Calculated properties

trigonal Ga2 Mn2 S5 [P3̄m1, No. 164] by v2-sregTM (remark: not the ground state) => net magnetization 1.10 Bohr magnetons per atom
tetragonal Al1 I4 Li1 [I4̄, No. 82] by N12 (remark: doubtful: it relaxed to a cell whose proportions differ from the given one's by over 8%) => me* 0.64 m0
Rb3NbSeTe3 [R3m], -1.2% biaxial strain in the (0001) plane by GLLB-SC => calculated Eg^dir 2.204 eV
InS [Pnnm], -4.5% biaxial strain in the (010) plane, other dimensions held by r²SCAN => lowest ω_opt(Γ) (< 0 if imaginary) 41.12 cm^-1, mean electronic dielectric constant ε∞ 8.712, n∞ (orientational average) 2.952
cubic Ag1 Al1 Sc1 Y1 [F4̄3m, No. 216], lattice fixed to that of MgYScAl by OFR2 => D(E) averaged from about 0.2 eV below to about 0.2 eV above EF 0.720 states/eV per atom, average band velocity magnitude at EF 3.090 10⁵ m/s
monoclinic ordered AlGaS₂.₅Se₀.₅ [C2, No. 5] by r²SCAN => lowest ω_opt(Γ) (< 0 if imaginary) 84.61 cm^-1
cubic Ag1 Bi1 Br6 Cs2 [Fm3̄m, No. 225], under biaxial strain of +1% in the (001) plane by r²SCAN => E_strain 0.867 meV atom⁻¹, half-trace of the in-plane stress tensor (compression negative) 0.407 GPa
monoclinic Ca1 Mg3 Se4 [Cm, No. 8], -1.2% [010] uniaxial strain by GGA-PBEsol => static εr 7.4
monoclinic ordered CrAl₀.₅Ga₀.₅S₃ [Cm, No. 8] by optPBE-vdW => net magnetization 0.60 Bohr magnetons per atom
tetragonal Au5 La1 [P4/mmm, No. 123] by GGA-PBEsol => lowest ω_opt(Γ) (< 0 if imaginary) 48.43 cm^-1
orthorhombic Ir1 Mo3 Nb4 [Pmmm, No. 47] by MACE-MPA-0 (machine-learned potential) (remark: without LO-TO splitting) => top zone-centre optical mode 237 cm^-1
GeSeS [P2/m] by HSE06+D3(BJ) => calculated Eg^dir 0.845 eV
tetragonal Cu1 La1 P1 [I4₁md, No. 109] by r²SCAN => bulk resistivity × MFP, c direction 22.53 10⁻¹⁶ Ω m²
monoclinic Se2 Sn1 Te2 Zn2 [P2, No. 3] by PET-MAD-S 1.6 (machine-learned potential) => shear sound speed (polycrystalline) 1.973 km s⁻¹, Debye temperature derived from elastic moduli 212.7 K
Fe3Cd [Cmmm] by WC (remark: doubtful: a reported test of magnetic order or of stability may not show what is said of it) => net magnetization 1.87 Bohr magnetons per atom
rhombohedral Fe1 Pd3 [R3̄m, No. 166] by optPBE-vdW => volume 14.8 Å^3/atom
VMnAl [I4mm] by r²SCAN (remark: without LO-TO splitting) => top zone-centre optical mode 422 cm^-1
Hf2Ti2P [P-3m1] by MACE-MPA-0 (machine-learned potential) => ΔHf -0.32 eV per atom
rhombohedral In1 O2 Rb1 [R3̄m, No. 166] by GGA-PBEsol => n∞ (orientational average) 2.030, birefringence Δn (ne − no) -0.137
orthorhombic Ag1 S1 Se1 Y1 [Cmm2, No. 35] by DD-r2SCANH => calculated energy gap 2.12 eV
La3GaO [Pm-3m] by r²SCAN => ΔHf -1.55 eV per atom
orthorhombic C1 Hf4 N3 [Pmmm, No. 47] by AM05 => D(E) averaged from about 0.2 eV below to about 0.2 eV above EF 0.280 states/eV per atom
hexagonal Nb1 Ni3 [P6₃/mmc, No. 194] by LDA => D(E) averaged from about 0.2 eV below to about 0.2 eV above EF 0.560 states/eV per atom
W3Fe [Cmmm] by SevenNet-l3i5 (machine-learned potential) (remark: doubtful: it relaxed to a cell whose proportions differ from the given one's by over 8%) => K0 333 GPa